Computed values

HSE06 on r2SCAN+rVV10 geometries gives rs-GaN with 37.5 cation% Mg and 12.5 cation% W (zero stress, one Ga24Mg18W6N48 special quasirandom structure (SQS)) (remark: this method missed its lab check) a theoretical energy band gap (counting any defect levels) of 2.3 eV.
HSE06 on r2SCAN+rVV10 geometries predicts that polar o-HfO2 with 6.25% of the cations replaced by Y and 1.56% of the O sites left vacant as compensation (uniform switching with polar-spacer interchange, (111) film, ε_biax = -2%, one quasirandom Hf30Y2O63 cell) has a theoretical energy band gap (at the transition state) of 5.3 eV.